Calculated properties

Within r²SCAN, Hf4NiIr3 (I4/mmm) is found to have an unscreened intraband plasma energy of 4.75 eV, a lowest bare plasma energy over all polarisations of 4.33 eV, a lowest plasmon excitation energy of 15.88 eV, a Q_LSP (−ε′/ε″) at 633 nm of 0.21, a solar absorptivity of the opaque material of 42 % and a T_vis of a 10 nm film of 37 %. Within r²SCAN, Ta8Mo (I4/mmm) is found to have a wavelength of the reflectance dip of 560 nm and a reflectivity at the bottom of the spectral dip of 43 %. La6NiZn5 (Immm) was studied in r²SCAN, where its nearest-neighbour La–Ni distance equals 3.07 angstrom and its nearest-neighbour La–Zn distance equals 3.16 angstrom. Ag2Al2SeS3 (C2) was studied in r²SCAN, where its second-order elastic constant C46 equals -4.8 GPa. brannerite-type CuV2O6 (C2/m) was studied in HSE06, where its computed band gap Eg equals 3.27 eV. Within r²SCAN, Sc2MgIn5 (Pbam) is found to have a partial DOS of Sc 3d states at EF per eV and Sc atom of 0.72, a partial DOS of In 5s states at EF per eV and In atom of 0.056 and a partial DOS of In 5p states at EF per eV and In atom of 0.21. Sc11Ag4Al9 (Cmmm) was studied in r²SCAN, where its CIELAB lightness L* equals 81, its CIELAB a* equals -2, its CIELAB b* (+ yellow, − blue) equals 3 and its C*ab equals 3. FrBi(CO3)2 (C2/c) was studied in r2SCAN shifted to the HSE06 gap + spin-orbit coupling, where its 589 nm refractive index for polarization 14° off the c-axis equals 1.77, its refractive index at 589 nm for light polarized along b equals 1.81 and its index of refraction at 589 nm along a principal axis tilted 35° from a equals 1.87. Fe2WSi (P4/mmm) was studied in r²SCAN, where its electric field gradient Vzz at Fe equals -3.15 ×10²¹ V/m², its Fe quadrupolar asymmetry parameter ηQ equals 0.00, its electric field gradient Vzz at W equals 19.2 ×10²¹ V/m², its W quadrupolar asymmetry parameter ηQ equals 0.00, its electric field gradient Vzz at Si equals -1.53 ×10²¹ V/m² and its Si quadrupolar asymmetry parameter ηQ equals 0.00. Within r²SCAN, NiAl3 (P42/n) is found to have an E_f of -0.37 eV per atom. Measurements on NiAl3 (Pnma) find a formation enthalpy of -150.62 kJ/mol (298 K). MnB12H12 (C2/m) was studied in r2SCAN+rVV10, where its hole mass along the b-axis equals 3.9 m0 and its hole mass along the a-axis equals 12 m0. Within r²SCAN, TaNbVRh (P4mm) is found to have a C_abs/V of a small sphere in water (400–700 nm) of 12 μm²/μm³ and a C_abs/V of a small sphere in water (700–1350 nm) of 3.2 μm²/μm³. Within r²SCAN, Sr4Cu3Mn2O4S4 (Ibam) is found to have a B0 of 93 GPa. Within r2SCAN+U, Ni2FeTaO6 (R3) is found to have a modulus of elasticity in shear of 83.6 GPa, a Young's modulus of elasticity of 220 GPa, a Poisson coefficient of 0.32, a ρ of 7.14 g/cc, a hydrostatic bulk modulus of 199 GPa and a universal elastic anisotropy index of 0.04. Within r2SCAN+U, Cr(SeO3)2 (P21/c) is found to have a second-order elastic constant C11 of 138 GPa, a second-order elastic constant C12 of 28.2 GPa, a second-order elastic constant C13 of 18.6 GPa, a second-order elastic constant C22 of 33.4 GPa, a second-order elastic constant C23 of 27.0 GPa and a second-order elastic constant C33 of 53.7 GPa. Within r2SCAN+U, BiFeTaO6 (P42nm) is found to have a volume per atom of 12.4 A^3/atom.